DFT results

In experiments on LiSH (phase not stated), the formation enthalpy is -254.4 kJ/mol.
Q: What does r2SCAN+rVV10 give for lithium bisulfide (LiSH) [P4/nmm]?
A: The formation energy is -0.84 eV atom⁻¹.

Task: estimate the r2SCAN+rVV10 result for Mn3As2 [Pn-3m].
Answer: formation energy -0.31 eV atom⁻¹

Task: estimate the r2SCAN+rVV10 result for Tl2PbBi2O6 [P-3].
Answer: formation energy -1.05 eV atom⁻¹

Q: What does r2SCAN give for Zr5Ge3B [C2/m]?
A: The formation energy is -0.75 eV atom⁻¹.

Task: estimate the r2SCAN result for Cs3MgIBr4 [I4/mcm].
Answer: formation energy -1.90 eV atom⁻¹

Task: estimate the r2SCAN+rVV10 result for PaO2Br [Cmcm].
Answer: formation energy -3.27 eV atom⁻¹

Q: What does r2SCAN+rVV10 give for MgTi2O2(PO4)2 [P21/c]?
A: The formation energy is -2.97 eV atom⁻¹.

Task: estimate the r2SCAN result for Zr2O [P-3m1].
Answer: formation energy -1.92 eV atom⁻¹

In the lab, Th3N4 (R-3m) shows a formation enthalpy of -1315 kJ/mol (298 K).
Q: What does HSE06 give for trithorium tetranitride (Th3N4) [R-3m]?
A: The formation energy is -1.70 eV atom⁻¹.

Q: What does r2SCAN give for CuPt-ordered GaAs0.5P0.5 [R3m]?
A: The formation energy is -0.48 eV atom⁻¹.

Task: estimate the r2SCAN result for NbWB4 [P6/mmm].
Answer: formation energy -0.40 eV atom⁻¹

Q: What does r2SCAN+rVV10 give for AgGeBr3 [R3c]?
A: The formation energy is -0.48 eV atom⁻¹.

Task: estimate the r2SCAN+rVV10 result for KH4ClF4 [P4/nbm].
Answer: formation energy -1.81 eV atom⁻¹

Q: What does r2SCAN+rVV10 give for Sc3In3SnSe7 [R3]?
A: The formation energy is -1.16 eV atom⁻¹.

Task: estimate the rev-vdW-DF2 result for TaSeBr2 [Cmcm].
Answer: formation energy -0.73 eV atom⁻¹

Q: What does HSE06 give for Ga4As2Se3 [Imm2]?
A: The formation energy is -0.58 eV atom⁻¹.